the gas-phase dissociative ionization e⁻ + WOBr4 → WBr4⁺ + O + 2 e⁻
functional: ωB97M-V//ωB97X-D3(BJ)
remark: not checked against measurements
thermochemical threshold energy at 0 K: 13.62 eV

reaction HF* → F* + H* on Al-terminated θ-CuAl2(001) precovered with 10.9 F per nm², A = 1.46 nm²
functional: optB88-vdW//rev-vdW-DF2
remark: not checked against measurements; the surface itself rearranges; the layer rearranges into a lower form than its reference; the layer has a lower arrangement that the search missed; the search may have missed a lower arrangement of the layer; may include a further rebuilding of the surface
reaction energy (each species adsorbed separately): -1.86 eV

Cu in Fm-3m, cleavage through a sheet of In on Cu sites in the (111) plane, 4.52 In per nm² or 1 per 4 primitive cells of the plane, neutral cell, cut between atomic planes 2.06 Å apart, with In in the crystal before cleaving
functional: r2SCAN meta-GGA
Bader charge of In: 0.43 e
shortest In-Cu distance: 2.527 Å
expansion normal to the sheet: 0.26 Å

amorphous Al₂O₃ with 7.2 OH/nm², GeCl4 adsorbed, cell footprint 1.11 nm², gas pressure set to 10 Pa
functional: transition-state theory on HSE06-D3(BJ)//r2SCAN+rVV10
remark: not checked against measurements; includes a surface proton's move; one patch of a glass that a learned potential made; the slab has a lower form
log10 of the equilibrium fractional coverage by the intact molecule, ignoring reactions (250 °C): -4.4

an isolated pair of neutral Mn and Re atoms, lowest electronic state found, relative to the separate atoms
functional: scalar-relativistic CCSD(T)
remark: not checked against measurements; lacks spin-orbit coupling, which matters here; less sure, as one determinant describes the pair poorly
interaction energy (1.6 Å apart): 4.990 eV
interaction energy (2 Å apart): 1.399 eV
interaction energy (2.2 Å apart): 0.777 eV

surface decomposition of AlHBr₂* to AlHBr* + Br* on the Al termination of Al₃Ti(110)
functional: RPBE//rev-vdW-DF2
activation barrier from the adsorbed reactant: 0.25 eV
energy of the transition state relative to the gas-phase reactant: -1.14 eV

amorphous InGaZnO4, O atom (neighbours In at 2.07 Å (which has 5 O), In at 2.11 Å (5 O), In at 2.18 Å (6 O)), defect-free, quenched sample 2, 1 eV broadening, energy scale calibrated to ZnO's measured peak
functional: LAK with a full core hole on r2SCAN geometries
remark: such values missed their lab check; a learned potential made the glass
onset of the O K-edge absorption (where the cross-section reaches 0.25 Mb): 531.19 eV
centroid of the O K-edge absorption (over 528 to 548 eV): 538.21 eV
peak energy of the O K-edge absorption (1st of 4 peaks): 532.7 eV
peak energy of the O K-edge absorption (2nd of 4 peaks): 536.4 eV
peak energy of the O K-edge absorption (3rd of 4 peaks): 539.0 eV
peak energy of the O K-edge absorption (4th of 4 peaks): 543.5 eV

AlSb in F-43m, P on Sb's site
functional: r2SCAN+rVV10
Bader charge of the P atom (defect charge 0): -2.14 e

a-In–Ga–Zn–O with cation ratio In:Ga:Zn = 1:3:6, Zn atom (bonded to 4 O; 3.85 Å from the defect) at an O vacancy (charge 0; the missing O was bonded to 2 Ga and 2 Zn; nearest metals Ga at 1.4 Å, Ga at 1.6 Å, Zn at 2.1 Å, Zn at 2.5 Å and Zn at 3.3 Å)
functional: r2SCAN meta-GGA
remark: such values missed their lab check; a learned potential made the glass
quadrupole coupling C_Q of ⁶⁷Zn: 24.6 MHz
field-gradient asymmetry η: 0.45

adsorbed HCp on the (0001) surface of Ti₅Si₃ terminated by both silicon and titanium
functional: RPBE//rev-vdW-DF2
remark: the same calculation in rev-vdW-DF2 missed its lab check on binding energies; its magnetic state may differ from rev-vdW-DF2's; the program warned about an electronic state
harmonic free energy of adsorption at 10 Pa (200 °C): 0.56 eV
harmonic free energy of adsorption at 10 Pa (300 °C): 0.84 eV
harmonic free energy of adsorption at 10 Pa (400 °C): 1.11 eV

gaseous NiCl2(SMe2)⁺, doublet, cation of: dichloro(dimethyl sulfide)nickel
functional: B2GP-PLYP-D3(BJ)//ωB97X-D3(BJ)
remark: a ground state's spin is unsure
electronic energy of the quartet relative to the doublet: -0.01 eV

clean (2 × 1) Si(001) surface, band of the antisymmetric Ge-Si stretch of SiH2 bonded to two Ge (one mode per cell) at the reacting site after the step SiH2(g) → SiH2* (at the two atoms of one dimer (bare Ge and bare Ge)), simulation cell of 2.4 nm²
functional: DFT (PBEsol)
remark: the product may have lower forms; less sure, as it couples to atoms that were held
harmonic wavenumber: 305 cm-1

Al(CH₃) adsorbate on the NiAl(110) slab with mixed Al–Ni termination and a pre-existing adlayer of 6.4 CH units per nm², A = 0.94 nm²
functional: rev-vdW-DF2
remark: the layer has a lower arrangement that the search missed
shortest bond from adsorbate Al to surface Ni: 2.54 Å
shortest bond from adsorbate Al to surface Al: 2.56 Å
Al-C bond length within the adsorbate: 1.96 Å
C-H bond length within the adsorbate: 1.10 Å

Ru(0001) (clean surface), reaction Hf(NMe2)4 → C8H23HfN4* + H* (by C-H scission; Hf(NMe2)4 = tetrakis(dimethylamido)hafnium) at a full inhibitor layer of benzotriazole (bound by benzotriazole → C6H5N3*; 1.9 per nm²), cell footprint 1.57 nm², gas pressure set to 10 Pa
functional: transition-state theory on rev-vdW-DF2//r2SCAN+rVV10
remark: not checked against measurements; with estimated vibrations
log10 of the rate constant of the reaction from the adsorbed state in s⁻¹ (250 °C): 6.8

Al in #225, (111) cleavage with Y replacing Al atoms at the fracture plane, Γ_Y = 3.63 nm⁻² (1 per 4 primitive 2D cells), cell charge q = 0, cleaved between atomic planes spaced by 2.30 Å
functional: r2SCAN+rVV10 on r2SCAN geometries
remark: not checked against measurements
change in the rigid work of separation per Y atom (from the pure crystal's): -0.09 eV
peak traction (in rigid separation, estimated at r2SCAN's peak opening): 12.9 GPa
relative change in the peak traction (from the pure crystal's, estimated at r2SCAN's peak opening): -7.6 %

CH₃CH* fragmentation step giving CH₃* + CH* on an Pt(111) slab
functional: harmonic transition-state theory on rev-vdW-DF2
remark: this method missed its lab check on barriers
log10 of the forward rate constant in s⁻¹ (200 °C): 1.1
log10 of the forward rate constant in s⁻¹ (300 °C): 3.2
log10 of the forward rate constant in s⁻¹ (400 °C): 4.7
log10 of the backward rate constant in s⁻¹ (300 °C, per site at unit coverages): -1.3